| crystal | system | theory | remark | share of the valence band maximum on layer 6 from the bottom [%] | conduction band minimum relative to the vacuum above (at 0.53 of the way from Γ to K) [eV] | share of the conduction band minimum on layer 1 from the bottom [%] | share of the conduction band minimum on layer 2 from the bottom [%] | share of the conduction band minimum on layer 3 from the bottom [%] | share of the conduction band minimum on layer 4 from the bottom [%] |
|---|---|---|---|---|---|---|---|---|---|
| 6-layer WS2 stacked AbA BcB AbA BcB CaC BcB from bottom to top | stacking order: bottom → top, anions: uppercase | rev-vdW-DF2 with spin-orbit coupling | not checked against measurements | 8 | -4.422 | 11 | 21 | 39 | 21 |